DFT results

r2SCAN gives RbMgScF$_6$ (Imma, #74) a V/N of 16.2 Å³ per atom.
r2SCAN gives PdV$_2$S$_4$ (P-1, #2) a V/N of 17.3 Å³ per atom.
r2SCAN predicts that NiMn2N2 (C2/m) has a V/N of 10.9 Å³ per atom.
r2SCAN predicts that SrGaAl (P-6m2, #187) has a V/N of 26.8 Å³ per atom.
r2SCAN+rVV10 predicts that Rb$_3$KAu$_6$S$_5$ (P31m, #157) has a V/N of 28.3 Å³ per atom.
r2SCAN+rVV10 predicts that AgAuF$_5$ (C2/c, #15) has a V/N of 13.3 Å³ per atom.
r2SCAN gives HfZn$_3$ (Pm-3m, #221) a V/N of 16.0 Å³ per atom.
r2SCAN+rVV10 gives MgAu$_4$Bi$_5$ (C2/m, #12) a V/N of 26.4 Å³ per atom.